1. Bi₃SbTe₆ (Cm, monoclinic): r2SCAN+rVV10 (remark: doubtful: it includes the strain energy of another functional's geometry) E_form -0.2 eV atom⁻¹
2. ordered Si₁.₅Ge₀.₅C (P2₁, monoclinic), As on the Ge site (As_Ge), 1 in 4: DFT-r2SCAN substitutional energy 0.3 eV